First-principles data

| Crystal | Symmetry | Case | Functional | Remark | net spin magnetisation per cell [μB] | Maximum local spin moment [μB] |
|---|---|---|---|---|---|---|
| La5YO9 | Cm | neutral La vacancy (site 1 of 5), 45-atom cell | PBE | - | 2.998 | 0.461 |
| ordered AlP₀.₈As₀.₂ | R3m, rhombohedral | neutral vacant Al site (site 3 of 5), 70-atom cell | PBE+D3 | - | 3 | 0.563 |
| Ga5AlAs6 | P2 | Fe substituting for Ga (site 2 of 3), 1 in 10 | PBE | doubtful: the moment doesn't fit the electron count, so bands are partly filled on this k-mesh | 4.383 | 3.124 |
| InGa3Se3S | P3m1 | neutral Ga vacancy (next to 1 Ga and 3 S), under +2% of biaxial strain in the (0001) plane (on the ordered crystal's own axes), 32-atom cell | PBE+D3(BJ) | doubtful | 0.216 | 0.018 |
| rhombohedral chromium(III) sulfide | R-3, rhombohedral | Br-for-S substitution, 1 in 18 | PBE | - | 1 | 3.333 |
| ZnMgGe₄O₁₀ | Amm2, orthorhombic | neutral Zn-on-Ge antisite (site 2 of 2), 48-atom cell | r2SCAN | - | 2 | 0.328 |
| AlInSeTe | P3m1, trigonal | Co-for-In substitution (next to 1 Al and 3 Te), 1 in 8 | LDA | doubtful | 0.219 | 0.275 |
| SnHfSi₂O₈ | I-4m2, tetragonal | neutral vacant Sn site, 48-atom cell | PBE | - | 3.999 | 0.297 |